DFT results

[DFT (r2SCAN)] a-Ge–Se–S (5 at.% Ge, 16 at.% Se and 79 at.% S) (remark: a learned potential made the glass): zero-frequency dielectric constant = 5.01
[r2SCAN with HSE06's shift] a-HfLaTiOx (Hf:La:Ti = 54:32:14) (remark: a learned potential made the glass): calculated Tauc gap energy ET = 4.67 eV, n (λ = 633 nm) = 2.062
[r2SCAN+rVV10] a-AlZrTiOx (Al:Zr:Ti = 71:22:7) (remark: a learned potential made the glass): mass density ρm = 3.805 g/cm^3, E = 140 GPa, average number of nearest neighbors per cation = 5.05, average bond length = 1.908 Å, formation energy relative to the pure elements = -3.32 eV per atom
[r2SCAN with HSE06's shift] a-Si-Al-Ca-O-N (cation ratio Si:Al:Ca = 66:22:12, N/(N+O) = 0.42) (remark: a learned potential made the glass): calculated Tauc gap energy ET = 5.25 eV, n (λ = 633 nm) = 1.776
[r2SCAN with HSE06's shift] a-Ge–Se (14 at.% Ge and 86 at.% Se) (remark: a learned potential made the glass): n (λ = 1550 nm) = 2.527
[r2SCAN+rVV10] amorphous As40Se31Te29 (remark: a learned potential made the glass): mass density ρm = 4.944 g/cm^3, E = 17.2 GPa, average number of nearest neighbors per atom = 2.42, average bond length = 2.541 Å, formation energy relative to the pure elements = 0.0443 eV per atom
[r2SCAN with HSE06's shift] a-Si–Te–Se–S (22 at.% Si, 28 at.% Te, 23 at.% Se and 27 at.% S) (remark: a learned potential made the glass; this method failed a lab check: Tauc gap, between like materials): calculated Tauc gap energy ET = 1.18 eV
[DFT (r2SCAN)] amorphous In44Hf30Zn26 oxide (remark: a learned potential made the glass): zero-frequency dielectric constant = 17.6
[r2SCAN with HSE06's shift] a-Ga–Sb–Te (24 at.% Ga, 25 at.% Sb and 51 at.% Te) (remark: a learned potential made the glass; this method failed a lab check: Tauc gap, between like materials): calculated Tauc gap energy ET = 0.596 eV
[r2SCAN+rVV10] a-Ge–Se–S (5 at.% Ge, 35 at.% Se and 60 at.% S) (remark: a learned potential made the glass): mass density ρm = 2.926 g/cm^3, E = 10.6 GPa, average number of nearest neighbors per atom = 2.10, average bond length = 2.194 Å, formation energy relative to the pure elements = 0.0488 eV per atom
[r2SCAN+rVV10] a-SiC (atomic ratio Si:C = 71:29, ρ = 2.184 g/cm³) (remark: a learned potential made the glass): E = 115 GPa, average bond length = 2.115 Å, formation energy relative to the pure elements = 0.331 eV per atom, p = -5.0 GPa
[r2SCAN+rVV10] a-Ag–Ge–Te (5 at.% Ag, 47 at.% Ge and 48 at.% Te) (remark: a learned potential made the glass): mass density ρm = 5.650 g/cm^3, E = 30.2 GPa, average number of nearest neighbors per atom = 3.21, average bond length = 2.708 Å, formation energy relative to the pure elements = 0.0702 eV per atom